{"compound": "amorphous gallium zinc oxide with an atomic Ga:Zn ratio of 1:5", "system": "O atom (bonded to 1 Ga and 3 Zn; 2.66 Å from the defect) at an O vacancy holding two H (charge 0; as two H on metals; the missing O was bonded to 4 Zn; nearest metals Zn at 2.0 Å, Zn at 2.1 Å, Zn at 2.4 Å, Zn at 2.8 Å and Zn at 2.9 Å)", "method": "r2SCAN", "remark": "such values missed their lab check; a learned potential made the glass; includes a lasting rearrangement of the glass", "quadrupole coupling C_Q of ¹⁷O [MHz]": 2.79, "field-gradient asymmetry η": 0.77}
{"compound": "AlN(0001) with a 3:4 ratio of adsorbed F to top-layer Al", "system": "surface Al atom (bonded to 3 N, and to Cl of the adsorbate; 1.8 Å below the adsorbate-free surface's top heavy atom) beside intact adsorbed SiMe3Cl, coverage 1.00 × 10¹⁴ cm⁻²", "method": "HSE06 ΔSCF on r2SCAN+rVV10 geometries", "remark": "its lab check passed, but had no case like this; the slab has an unscreened polarization field; the slab's own field lowers the top's lines by roughly 0.55 eV against the substrate's; its calibration, in a metal, may not carry over; at best metastable, as a reacted form is lower; a bond of the surface opens", "core-level Al 2p3/2 binding energy (from the vacuum level of the adsorbate-free surface, calibrated to one measured line) [eV]": 80.54}
{"compound": "V2AlC (vanadium aluminum carbide)", "space_group": "P63/mmc, hexagonal", "system": "aluminum-site nickel (Ni_Al)", "method": "r2SCAN", "magnetic moment of Ni [μB]": 0, "relaxation volume [Å³]": -2.0, "shortest Ni-V distance [Å]": 2.73, "shortest Ni-Al distance [Å]": 2.77}
{"compound": "Ga dangling bond (backed by two As and one O) with added NH2 near the interface of Al2O3 on cation-terminated In0.5Ga0.5As(001)", "system": "0.4 Å into the In0.5Ga0.5As from interface 1, its upper cation-terminated (001) face against Al2O3", "method": "HSE06", "remark": "one site in one model; shallow levels aren't counted; a lower structure may be missing", "stable charge across the gap of In0.5Ga0.5As [e]": 0.00}
{"compound": "intermediate in the aqueous cleavage of the Si-O bond of Si(OH)3-OSi(NH2)3 (a cluster model of silicon oxynitride) by F⁻", "system": "3 further explicit waters, etchant at 1 mol/L, associative path; at this point: adduct", "method": "ωB97M-V/SMD//B3LYP-D4", "Si-O Wiberg bond order (bond to the leaving group)": 0.56, "intrinsic atomic orbital charge on the central Si [e]": 1.90, "intrinsic atomic orbital charge on the leaving O [e]": -1.03, "Si-F Wiberg bond order (new bond)": 0.45}
{"compound": "Ta2AlC", "space_group": "P63/mmc, hexagonal", "system": "Cl bound to the Al vacancy, Cl coordinated by 3 Ta, vacancy formation energy included, Cl referenced to Cl2 gas and removed Al to elemental Al", "method": "r2SCAN+rVV10 on rescaled r2SCAN geometries", "remark": "not checked against measurements", "solution energy (without zero-point energy) [eV]": 2.54, "solution energy (with zero-point energy from r2SCAN) [eV]": 2.58}
{"compound": "an O vacancy with 2 Al in place of 2 Hf beside it near the interface of monoclinic HfO2(001) on amorphous SiO2", "system": "0.2 Å into the monoclinic HfO2 from interface 1", "method": "HISS", "remark": "one site in one model; the defect moves or rebonds away from this site; a nearby site is lower; a lower state of another sort isn't counted; a hybrid's energy for a metal is a doubtful reference; not checked against measurements", "passivation reaction energy (negative if exothermic) exchanging atoms with fcc Al and hcp Hf (Fermi level at mid-gap of monoclinic HfO2) [eV]": 6.71}
{"compound": "CH3CH2OH* dissociation to CH3CH2O* and H* on the Mo(110) surface with 2.3 preadsorbed EtCp ligands per nm²", "system": "1.75 nm² of surface per periodic cell", "method": "harmonic transition-state theory on RPBE//rev-vdW-DF2", "remark": "any barrier to entering the layer is left out", "log10 of the reaction probability per collision from the gas (300 °C, if the layer doesn't block it)": -11.1}
{"compound": "Rh substituting for one Cu atom in the first layer of the Cu(111) surface", "method": "RPBE on rescaled rev-vdW-DF2 geometries", "remark": "the same calculation in rev-vdW-DF2 missed its lab check on pure metals", "substitution energy (Rh taken from solid Rh, Cu returned to solid Cu) [eV]": 0.11, "segregation energy (from the like site 4.1 Å deep, negative if this site is favored) [eV]": 0.22}
{"compound": "[Rh(NH3)(H2O)5]³⁺(aq) ⇌ [Rh(NH3)(OH)(H2O)4]²⁺(aq) + H⁺(aq)", "method": "ωB97M-V/SMD//B3LYP-D4 with no outer waters and a literature proton hydration energy", "remark": "this method missed its lab check; the method's mean absolute error on like measurements is 4.1 log units", "pKa at 25 °C": -4.9, "standard Gibbs energy of reaction at 25 °C [kJ/mol]": -28.0}
{"compound": "bulk ScF3 crystal", "space_group": "Pm-3m", "system": "etch reaction ScF3(s) + iPrOH(g) → ScF2(OiPr)(g) + HF(g)", "method": "HSE06-D3(BJ)//r2SCAN+rVV10", "remark": "only r2SCAN+rVV10 has a lab check's verdict", "overall reaction energy per atom removed [eV]": 4.14}
{"compound": "amorphous oxide with a metal composition of In:Ga:Zn = 1:3:6", "system": "Zn atom (neighbours O at 1.89, 1.95 and 2.02 Å; H at 1.71 Å; nearest metal Zn at 2.86 Å; 1.71 Å from the defect) at interstitial H (charge -1; as H on metal; nearest metals Zn at 1.7 Å, Zn at 1.8 Å, Zn at 1.9 Å, Zn at 2.4 Å and Ga at 3.1 Å)", "method": "HSE06 on r2SCAN geometries", "remark": "such values missed their lab check; a learned potential made the glass; usually not the lowest form at this charge; includes a lasting rearrangement of the glass; the sign means little, as η is near 1", "quadrupole coupling C_Q of ⁶⁷Zn [MHz]": -27.9, "field-gradient asymmetry η": 0.96}
{"compound": "aqueous conversion of [VOF(OH)2(H2O)]⁻ (distorted trigonal bipyramidal, doublet) to [VOF(OH)2]⁻ (tetrahedral, doublet)", "system": "H₂O(l) used to balance the equation", "method": "LC-ωPBE-D3(BJ)/SMD//B3LYP-D4 with no outer waters", "remark": "not checked against measurements", "standard Gibbs energy change at 25 °C [kJ/mol]": 11.4}
{"compound": "bare monoclinic HfO2(001)", "system": "O atom (in C6H15O3Si; bonded to C and Si, and to Hf of the surface; O-C 1.49 Å, O-Si 1.70 Å, O-surface Hf 2.26 Å) of reacted Si(OEt)4 (split into C6H15O3Si (on Hf and O) and C2H5O (on Hf)), coverage 0.95 per nm²", "method": "PBEsol ΔSCF on r2SCAN+rVV10 geometries", "remark": "its lab check passed, but had no case like this; the surface is metastable, as it has a lower form; other products may be lower", "core-level O 1s binding energy (from the vacuum level of the adsorbate-free surface, calibrated to one measured line) [eV]": 539.44, "core-level O 1s binding-energy shift (relative to the substrate's own line) [eV]": 3.25}
{"compound": "NiAl (nickel monoaluminide)", "space_group": "Pm-3m, cubic", "system": "I bound to the Ni vacancy, I neighboring 8 Al and 6 Ni, vacancy creation included, reference states: I2(g) for added I, elemental nickel for removed Ni", "method": "r2SCAN+rVV10 on rescaled r2SCAN geometries", "remark": "not checked against measurements", "solution energy (without zero-point energy) [eV]": 6.63, "solution energy (with zero-point energy from r2SCAN) [eV]": 6.65}
{"compound": "aqueous cleavage of the Al-N bond of Al(OH)2(H2O)-NHAl(OH)2(H2O) (a cluster model of AlN) by NH2OH (by its O)", "system": "pathway with the entering group first bound to the metal, at 1 M etchant with 3 more explicit waters", "method": "ωB97M-V/C-PCM//B3LYP-D4", "remark": "this method missed its lab check; includes the metal's uptake of water; the metal may hold too few waters; forms with a further bridge, which can be much lower, were left out", "Gibbs energy of the first transition state relative to the separated reactants (Al-O forms, 25 °C) [kJ/mol]": 15.1, "Gibbs energy of the product complex relative to the separated reactants (25 °C) [kJ/mol]": -70.3}
{"compound": "Ta4N5", "space_group": "I4/m", "system": "F migration by the interstitial mechanism, on the way F takes a site of N and pushes that atom out, in the slowest direction, within the (001) plane", "method": "RPBE + harmonic transition-state theory on rescaled r2SCAN geometries and vibrations", "remark": "not checked against measurements; the barrier for three-dimensional diffusion is at rougher settings; one hop wasn't confirmed by a DFT saddle, so a barrier may be higher; most of the impurity would be trapped at vacancies, so a measured diffusivity would be lower", "log10 of the diffusivity in m²/s (100 °C)": -52.6, "log10 of the diffusivity in m²/s (400 °C)": -32.3, "log10 of the diffusivity in m²/s (800 °C)": -22.8, "activation energy of diffusion (Arrhenius slope at 400 °C) [eV]": 3.38, "log10 of the diffusion prefactor D0 in m²/s (400 °C)": -7.0}
{"compound": "amorphous In-Ga-Zn oxide (In:Ga:Zn = 4:1:1)", "system": "O atom (bonded to 4 In; 3.89 Å from the defect) at two interstitial H from a split H2 (charge 0; as one H on metal and a hydroxyl; the metals nearest to either H are In at 1.8 Å, In at 2.6 Å, In at 2.6 Å, In at 2.6 Å and In at 2.7 Å)", "method": "r2SCAN", "remark": "not checked against measurements; a learned potential made the glass; with the core hole its sign may differ", "initial-state O 1s binding-energy shift (relative to its element's mean in the defect-free film) [eV]": -0.12, "initial-state O 1s binding-energy shift (relative to the same atom without the defect) [eV]": 0.12}
{"compound": "a shorted capacitor of polar (Pca21) HfO2 (111) between Ru(0001) electrodes", "system": "6 cation planes thick, hcp Ru strained to fit the film, abrupt single-domain model, polarization counted from cubic fluorite, with 1/2 H added for each outermost cation at its top interface, polarized away from the top interface", "method": "TASK on r2SCAN+rVV10 geometries", "remark": "not checked against measurements", "shift of the top interface's electron barrier from the stoichiometric interface's [eV]": 0.21}
{"compound": "InSb (F-43m) with Zn on 6.25% of the In sites (9.0×10²⁰ cm⁻³)", "system": "periodic array of neutral dopants, at the undoped r2SCAN+rVV10 lattice, no spin-orbit coupling", "method": "HSE06 on r2SCAN geometries", "remark": "not checked against measurements", "Fermi level below the valence band edge (undoped host with as many holes in jellium) [eV]": 0.316}
{"compound": "HF- and H3O⁺-induced rupture of the Si-O linkage in the Si(CH2CH2CF3)(OH)2-OSiH3 cluster (a model of a low-k film or a silane monolayer) in aqueous solution", "system": "3 additional explicit water molecules, 1 M preassociated etchant, associative pathway", "method": "PBE0-D3(BJ)/SMD//B3LYP-D4", "remark": "this method missed its lab check", "Gibbs energy of the reactant complex relative to the separated reactants (25 °C) [kJ/mol]": 21.1, "Gibbs energy of the first transition state relative to the separated reactants (Si-F forms and 3 H transfers, 25 °C) [kJ/mol]": 75.3, "Gibbs energy of the first intermediate relative to the separated reactants (adduct, 25 °C) [kJ/mol]": 37.8, "Gibbs energy of the second transition state relative to the separated reactants (H transfer, 25 °C) [kJ/mol]": 59.9, "Gibbs energy of the second intermediate relative to the separated reactants (adduct, 25 °C) [kJ/mol]": 54.1, "Gibbs energy of the third intermediate relative to the separated reactants (adduct, 25 °C) [kJ/mol]": 50.8}
{"compound": "amorphous indium gallium oxide with an atomic In:Ga ratio of 1:2", "system": "In atom (neighbours O at 2.07, 2.07, 2.11, 2.12 and 2.42 Å; nearest metal Ga at 3.16 Å; 4.35 Å from the defect) at an O vacancy with one H 2.4 Å away (charge 0; as H on metal; the missing O was bonded to 2 In and 1 Ga; the metals nearest to the vacant site are Ga at 1.7 Å, In at 2.0 Å, In at 2.6 Å, In at 3.1 Å and Ga at 3.5 Å)", "method": "r2SCAN", "remark": "not checked against measurements; a learned potential made the glass; this method's Ga and In couplings were 30 to 70% too small in two measured radicals; the isotropic part lacks core polarization; this form is never the stable one in HSE06", "isotropic ¹¹⁵In hyperfine coupling [MHz]": 86.5, "principal ¹¹⁵In hyperfine value (smallest in size) [MHz]": 84.6, "principal ¹¹⁵In hyperfine value (middle in size) [MHz]": 84.9, "principal ¹¹⁵In hyperfine value (largest in size) [MHz]": 89.9}
{"compound": "gas-phase reaction SiH3N(CH3)2 + PH3 → CH3N(CH3)SiH2PH2 + H2", "method": "transition-state theory with Eckart tunneling on PBE0-D3(BJ)//ωB97X-D3(BJ)", "remark": "the same calculation in ωB97M-V missed its lab check on rates", "log10 of the rate constant in cm³ molecule⁻¹ s⁻¹ (100 °C, high-pressure limit)": -40.4, "log10 of the rate constant in cm³ molecule⁻¹ s⁻¹ (200 °C, high-pressure limit)": -34.9, "log10 of the rate constant in cm³ molecule⁻¹ s⁻¹ (300 °C, high-pressure limit)": -31.4, "log10 of the rate constant in cm³ molecule⁻¹ s⁻¹ (400 °C, high-pressure limit)": -28.8}
{"compound": "Ge (germanium)", "system": "titanium interstitial (Ti_i), at the measured lattice, charge +2, spin 1, about C3v symmetry, nucleus: Ge with 4 Ge at 2.44 to 2.45 Å, 5.02 Å from the atom with the most spin, mean of 3 alike", "method": "HSE06", "remark": "the isotropic part lacks core polarization", "isotropic ⁷³Ge hyperfine coupling a [MHz]": -7.21, "axial ⁷³Ge hyperfine coupling b (A∥ = a + 2b) [MHz]": -0.16}